Calculated properties

Zr19Te20(001) surface (#6)
functional: r²SCAN
surface energy σ: 1.00 J/m²

SrSc2O4 (#63)
functional: r2SCAN+U, scaled to measurement
Eem(Mn²⁺) from r²SCAN+U: 1.66 eV

hexagonal OsB
functional: r²SCAN
theoretical band gap: 0.00 eV

BaSn3 (#194)
functional: r²SCAN
net spin moment: 0.00 μ_B/atom

YZrOs4(10-10) surface (#186)
functional: r²SCAN
work function: 3.51 eV

Ba3InO (#221)
functional: r²SCAN
shear modulus G: 17 GPa
Young's modulus E: 43 GPa

LuScN2 (#166)
functional: r²SCAN
calculated density: 8.31 g cm⁻³
E_hull (compound itself excluded from the hull): 25 meV/atom
cohesive energy (E_coh): 6.56 eV per atom

NaCuNb2S4 (#11)
functional: r²SCAN
E_form: -1.18 eV per atom

Hf4ZrN5 (I4/m)
functional: r²SCAN
calculated density: 12.44 g cm⁻³
E_hull (compound itself excluded from the hull): 43 meV/atom
cohesive energy (E_coh): 7.40 eV per atom
electronic density of states at the Fermi level N(EF): 0.30 per eV per atom

KAl3Si2F18 (P-3m1)
functional: HSE
theoretical lowest direct bandgap: 9.42 eV

Mn2Co8Ir10B(0001) surface (#166), slab: large
functional: r²SCAN
r²SCAN adsorption energy of H2O: -0.58 eV
r²SCAN adsorption energy of NH3: -1.50 eV
r2SCAN adsorption energy difference (H2O minus NH3): 0.92 eV

BaBiO2Cl (Cmcm)
functional: r²SCAN
calculated density: 6.22 g cm⁻³
E_hull (compound itself excluded from the hull): -58 meV/atom
cohesive energy (E_coh): 4.50 eV per atom

NaBaAgSiO4(100) surface (#82), slab: large
functional: the study of adsorption in HSE06+D4 (starting from r2SCAN's structures)
energy of adsorption of CO from the D4-corrected HSE06 hybrid functional: -0.82 eV

Dy2MgGeO6 (P21/c)
functional: HSE
remark: 4f levels left out
theoretical lowest direct bandgap: 6.71 eV

ordered ZnSe0.2S0.8 (#119)
functional: r2SCAN, averaged at 300 K, over all directions
average hole effective mass: 0.77 m0

PtTi4Te8 (P-3m1), (0001) surface, slab: large
functional: the study of adsorption in BEEF-vdW (on RPBE's structures)
σ_BEEF-vdW(ΔE_ads(Cl)): 0.14 eV

IrAlSi (#38)
functional: r²SCAN
cell volume per atom: 14.5 Å³/atom

Ir2SiTe3(001) surface (#4), sites: 1
functional: the study of adsorption in the RPA (on RPBE's orbitals and r2SCAN+rVV10's structures)
RPA adsorption energy of H: -0.55 eV

Au2TeCl6 (#12)
functional: r2SCAN+rVV10
calculated density: 4.55 g cm⁻³
E_hull (compound itself excluded from the hull): 127 meV/atom
cohesive energy (E_coh): 2.46 eV per atom

ZrPt (#129)
functional: r²SCAN
shear modulus G: 48 GPa
Young's modulus E: 128 GPa

RbAuSn15Te15 (P1)
functional: r²SCAN
cell volume per atom: 32.9 Å³/atom

Pr3IrTe2 (#12)
functional: r²SCAN
remark: 4f levels left out
theoretical band gap: 0.00 eV

KNH2 (#11)
functional: r²SCAN
calculated density: 1.75 g cm⁻³
E_hull (compound itself excluded from the hull): -101 meV/atom
cohesive energy (E_coh): 3.00 eV per atom
expt.: density = 1.62 g/cm³

Ru7RhPt2 (#160)
functional: r²SCAN
incompressibility: 314 GPa